Calculations on aluminum-site chromium in a-Al25Hf12.5O62.5 (average over sites) with HSE06 (remark: this method missed its lab check; a learned potential made the glass) yield a vertical level above valence band (charge 0 to +1) of 0.59 eV, a vertical level below conduction band (charge 0 to +1) of 5.14 eV, a vertical level above valence band (charge -1 to 0) of 2.17 eV and a vertical level below conduction band (charge -1 to 0) of 3.56 eV. With r2SCAN+rVV10, we obtain for a-Ge35Sb15S50 (remark: a learned potential made the glass; this method failed its lab check; its conductivities tend to be low) a Allen-Feldman thermal conductivity (100 K) of 0.166 W/(m K), a Allen-Feldman thermal conductivity (150 K) of 0.183 W/(m K), a Allen-Feldman thermal conductivity (200 K) of 0.192 W/(m K), a Allen-Feldman thermal conductivity (250 K) of 0.197 W/(m K), a Allen-Feldman thermal conductivity (400 K) of 0.203 W/(m K) and a Allen-Feldman thermal conductivity (500 K) of 0.204 W/(m K). With r2SCAN+rVV10, we obtain for amorphous 50Lu2O3·50Ta2O5 (remark: a learned potential made the glass) a harmonic heat capacity (100 K) of 0.124 J/(g K), a harmonic heat capacity (150 K) of 0.177 J/(g K), a harmonic heat capacity (200 K) of 0.218 J/(g K), a harmonic heat capacity (250 K) of 0.249 J/(g K), a harmonic heat capacity (300 K) of 0.272 J/(g K) and a harmonic heat capacity (400 K) of 0.301 J/(g K). With r2SCAN with HSE06's shift, we obtain for amorphous 88.7Ta2O5·11.3SiO2 (remark: a learned potential made the glass) a calculated Tauc gap of 4.713 eV and a refractive index at 633 nm of 2.059.